First-principles data

According to OFR2, cubic Ba2SnBiO6 (Fm-3m, no. 225) has a formation energy of -2.11 eV/atom. At the GGA-PBEsol level, orthorhombic MnCo2Ga8 (Cmmm, no. 65) shows a formation energy of -0.21 eV/atom. At the GGA-PBEsol level, monoclinic lead titanate (C2/m, no. 12) shows a formation energy of -2.33 eV/atom. Measurements on PbTiO3 (macedonite, P4mm) find a formation enthalpy of -1198.7 kJ/mol (298.15 K). At the PET-OMat-S (machine-learned potential) level, NbIr2Cu (I4/mmm) shows a formation energy of -0.36 eV/atom. According to r2SCAN+D3(BJ), SrAgBi (F-43m) has a formation energy of -0.65 eV/atom. At the r²SCAN level, hexagonal Hf3Cu4Si2 (P-62m, no. 189) shows a formation energy of -0.53 eV/atom. According to rev-vdW-DF2, orthorhombic Ba3Sr5Ca2Zn2 (Imm2, no. 44) (remark: doubtful: it includes the strain energy of another functional's geometry) has a formation energy of -0.06 eV/atom. At the WC level, Rb2HfCl6 (R-3) (remark: doubtful: it includes the strain energy of another functional's geometry) shows a formation energy of -2.04 eV/atom. At the PET-MAD-S 1.6 (machine-learned potential) level, cubic cadmium polonide (F-43m, no. 216) shows a formation energy of -0.37 eV/atom. At the rVV10 level, PtPdTe2Se2 (P21/c) (remark: doubtful: it includes the strain energy of another functional's geometry) shows a formation energy of -0.18 eV/atom. According to HSE, trigonal BiGaTeO6 (P312, no. 149) has a formation energy of -1.34 eV/atom. At the SevenNet-l3i5 (machine-learned potential) level, DyAu2In (Fm-3m) shows a formation energy of -0.72 eV/atom. At the PET-MAD-S 1.6 (machine-learned potential) level, Ti4P5 (I4/m) shows a formation energy of -1.07 eV/atom. At the SOGGA level, hexagonal BaLaAu4 (P6/mmm, no. 191) (remark: doubtful: it includes the strain energy of another functional's geometry) shows a formation energy of -0.66 eV/atom. At the HSE level, Ta4W5 (I4/mmm) shows a formation energy of -0.07 eV/atom. At the r2SCAN+SOC level, BaGa4 (I4/mmm) shows a formation energy of -0.51 eV/atom.